Simulation summary

- (001)-oriented Sc$_3$Hf$_2$N$_4$ surface (space group C2/m), t$_{film}$ = 20.2 Å: r2SCAN surface energy 2.13 J/m²